Computed values

Compound  System  Method  Highest harmonic wavenumber [cm-1]
aqueous-phase [Ge(C₂H₂O₃)(OH)₃]−  trigonal bipyramidal, singlet, ligand bound by 1 alcohol O and 1 carboxyl O; ligand, in any protonation state: glycolate  B3LYP-D4/C-PCM with no outer waters  3806
aqueous [WO2(H3SiO4)2(OH)]⁻  distorted trigonal bipyramidal, singlet, ligand bound by 2 O, protonated at O ×6; ligand, in any protonation state: silicate  B3LYP-D4/C-PCM with no outer waters  3815
aqueous [Ce(H3SiO4)(OH)(H2O)6]²⁺  square antiprismatic, singlet, ligand bound by 1 O, protonated at O ×3; ligand, in any protonation state: silicate  B3LYP-D4/C-PCM with no outer waters  3831
aqueous [Pd(NO3)2(H2O)2]  square planar, singlet, ligand bound by 2 O; ligand, in any protonation state: nitrate  B3LYP-D4/C-PCM with no outer waters  3741
[Ti(C₅H₇O₂)₂(H₂O)₂]2+ cation in aqueous media  octahedral, singlet, ligand bound by 4 carbonyl O; ligand, in any protonation state: acetylacetonate  B3LYP-D4/C-PCM with no outer waters  3799
[Pt(C₅H₇O₂)(OH)₃(H₂O)₂]⁰(aq)  octahedral, singlet, ligand bound by 1 C; ligand, in any protonation state: acetylacetonate  B3LYP-D4/C-PCM with no outer waters  3792
[Ce(C₂H₆O₂)(H₂O)₆]3+ (solvent: water)  distorted square antiprismatic, doublet, ligand bound by 2 alcohol OH, protonated at coordinated alcohol O ×2; ligand, in any protonation state: ethylene glycol  B3LYP-D4/C-PCM with no outer waters  3837